Simulation summary

Crystal, Space group, System, Functional, Remark, Result
trigonal Al2NP, P-3m1, -, PBEsol, -, formation energy -0.4 eV atom⁻¹
Bi2Te3, -, sheet, LDA, -, CBM depth below vacuum 4.7 eV
Ge2Si3, Cm, -, PBEsol, -, cell volume per atom 21 Å^3/atom
Sr3VSnO7, I4mm, -, PBE+U, -, cell volume per atom 14 Å^3/atom
orthorhombic CoFe, Pmm2, -, PBEsol, -, formation energy 0.0 eV atom⁻¹
hexagonal TaReSe4, P-6m2, -, PBE+D3(BJ), -, calculated density 9.335 g/cm3; mean nearest-neighbour distance 2.552 Å; lattice constant a 3.383 Å; c 12.26 Å; Ta-site bond length averaged over the 6 nearest neighbours 2.584 Å
rhombohedral SrAsFeReO6, R3, -, PBE, -, magnetization M 0.2 μ_B/atom
LiPd2FeO4, P4/nmm, -, PBE+U, -, formation energy -1.3 eV atom⁻¹
orthorhombic Ir2NiAgAl4, Cmmm, -, LDA, -, density of states within about 0.2 eV of the Fermi energy 0.334 states/eV per atom
TaNbO4, Cmmm, at 3 GPa, PBEsol, -, longest O bond length in the first coordination shell 2.062 Å; volumetric change -1.114 %
tetragonal CoAgCu3, I4mm, +1.6% (001) biaxial strain, PBEsol, -, cell volume per atom 12 Å^3/atom
BiFeO3, P4mm, -, r2SCAN, "doubtful: the k-points may have missed a band edge, or a crossing of bands", calculated bandgap 1.6 eV